- TiTaMo4 (010) surface (Cmmm, #65), film 19.1 angstroms in thickness: r2SCAN+SOC density of states within about 0.2 eV of the Fermi level 0.994 states/eV per atom
- YScSb (P4/nmm), (100) surface, 6.4 Å film: GGA-PBEsol density of states within about 0.2 eV of the Fermi level 1.449 states/eV per atom
- Mo2Rh2Pt5 (C2/m), (100) surface, 16.5 Å film: optB88-vdW density of states within about 0.2 eV of the Fermi level 0.956 states/eV per atom
- VMo2 (001) surface (I4/mmm, #139), film 18.4 angstroms in thickness: DFT-LDA density of states within about 0.2 eV of the Fermi level 1.031 states/eV per atom
- RhPt (R-3m, #166): GGA-PBEsol density of states within about 0.2 eV of the Fermi level 1.624 states/eV per atom, mean Fermi velocity 3.928 10⁵ m/s
- SrCu2Si2 (100) surface (I4/mmm, #139), film 6.2 angstroms in thickness: r2SCAN+D3(BJ)-ATM+SOC (remark: doubtful) density of states within about 0.2 eV of the Fermi level 0.428 states/eV per atom
- InGaPSb (P3m1): GGA-PBEsol density of states within about 0.2 eV of the Fermi level 0.168 states/eV per atom, mean Fermi velocity 3.427 10⁵ m/s
- cubic PdSe2 (001) surface, film 12.5 angstroms in thickness: GGA-PBEsol (remark: doubtful) density of states within about 0.2 eV of the Fermi level 0.533 states/eV per atom
- Ti3Ni5 (110) surface (P4/mmm, #123), film 10.8 angstroms in thickness: r2SCAN+rVV10 density of states within about 0.2 eV of the Fermi level 0.686 states/eV per atom
- MoRu2 (0001) surface (P63/mmc, #194), film 19.6 angstroms in thickness: DFT-LDA density of states within about 0.2 eV of the Fermi level 1.007 states/eV per atom
- Y2PtSi (001) surface (P21/m, #11), film 21.9 angstroms in thickness: HSE density of states within about 0.2 eV of the Fermi level 0.236 states/eV per atom
- L12 Pt3Sn (311) surface (Pm-3m, #221), film 4.8 angstroms in thickness: DFT-LDA density of states within about 0.2 eV of the Fermi level 0.712 states/eV per atom
- In2AlSb3 (010) surface (Cmc21, #36), film 9.1 angstroms in thickness: GGA-PBEsol (remark: doubtful) density of states within about 0.2 eV of the Fermi level 0.418 states/eV per atom
- SrCuMnTe3 (P21/m), (010) surface, 8.3 Å film: optPBE-vdW density of states within about 0.2 eV of the Fermi level 0.322 states/eV per atom, spin polarisation near the Fermi level 99.00 %, largest spin moment on one atom 3.826 μB
- La3FeC3 (Cmcm), (001) surface, 8.2 Å film: HSE12s density of states within about 0.2 eV of the Fermi level 0.315 states/eV per atom, spin polarisation near the Fermi level 13.10 %, largest spin moment on one atom 2.361 μB
- Ba3Ga2 (C2/c), (110) surface, 6.1 Å film: rev-vdW-DF2 density of states within about 0.2 eV of the Fermi level 0.987 states/eV per atom